First-principles data

Within r²SCAN, P incorporated on the Se sublattice in a sheet of Sn$_{2}$PtS$_{4}$Se$_{2}$ (1 in 6) is found to have a net spin moment of the cell of 1 μB and a largest spin moment on one atom of 0.298 μB.

A neutral Na-on-Si antisite in NaSi$_{2}$ in P4$_{1}$32, no. 213 (24-atom cell) was studied in r²SCAN, where its mean outward shift of the defect site's first shell of neighbours equals 0.437 Å and its largest shift of a host atom equals 0.667 Å.

Within GGA-PBEsol, the (100) surface of orthorhombic NiGe in Pnma (10.6 Å film) is found to have a mean distance to the nearest neighbour of 2.341 Å, a distance between the film's outermost nuclei of 9.869 Å and a shortest distance between two atoms of 2.304 Å.

The (100) facet of beta-Sn-type InSb (8.7 Å film) was studied in r2SCAN+SOC (remark: doubtful: it includes the strain energy of another functional's geometry), where its surface energy equals 0.36 J/m2.

Within SCAN, a neutral As vacancy in Al$_{4}$P$_{3}$As in Amm2, no. 38 (under -1% of biaxial strain in the (001) plane, 32-atom cell) is found to have a net spin moment of the cell of 1 μB and a largest spin moment on one atom of 0.071 μB.

The (0001) facet of α-quartz SiO$_{2}$ in P3$_{2}$21, no. 154 (5.5 Å film) was studied in HSE06@PBE, where its calculated band gap equals 5.31 eV. Experimentally, bulk SiO2 (quartz, P3121) has a band gap of 9.0 eV (approximate).

Within PET-OMAD-S (machine-learned potential), the (010) surface of ScVSiGe in Pmc21 (5.1 Å film) is found to have a surface energy of 1.84 J/m2.

Within GGA-PBEsol, a neutral Ti vacancy in ZrGa2-type TiAl$_{2}$ (36-atom cell, Ti-rich) is found to have a formation energy of 2.21 eV.

Within LDA, the (11$\bar{2}$0) facet of GaAlP$_{2}$ in P3m1, no. 156 (7.7 Å film) is found to have an ionization potential of 5.82 eV.

Within r²SCAN, TiNbSi$_{4}$ in Amm2, no. 38 is found to have a volume of 14.5 Å³/atom.

Within r²SCAN, C incorporated on the N sublattice (next to 3 Al and 1 Ga) in Ga$_{5}$AlN$_{3}$P$_{3}$ in P3m1, no. 156 (1 in 9) is found to have a lattice constant a of 3.487 Å, a lattice constant c of 17.48 Å, a mean distance from the doped site to its 4 nearest neighbours of 2.049 Å and a change in volume per atom of -0.187 %.

zinc-blende BeSe in F$\bar{4}$3m, no. 216 was studied in GGA-PBEsol, where its highest zone-centre vibration of the computed cell equals 612.4 cm⁻¹.

Within GGA-PBE, a neutral As vacancy in SrNi$_{2}$As$_{2}$ in I4/mmm, no. 139 (under +3% of biaxial strain in the (001) plane (on the ordered crystal's own axes), 25-atom cell, from the pure elements) is found to have a formation energy of 1.60 eV.

The (11-20) surface of CoAg in R-3m (8.1 Å film) was studied in GGA-PBE, where its magnetic moment equals 0.88 μB/atom.

Within GGA-PBE, In$_{4}$GaP$_{5}$ in R3m, no. 160 is found to have a lowest optical phonon at the zone centre (negative if imaginary) of 39.78 cm⁻¹.

BiFe$_{2}$AlO$_{6}$ in R3, no. 146 was studied in optB88-vdW, where its largest spin moment on one atom equals 3.678 μB.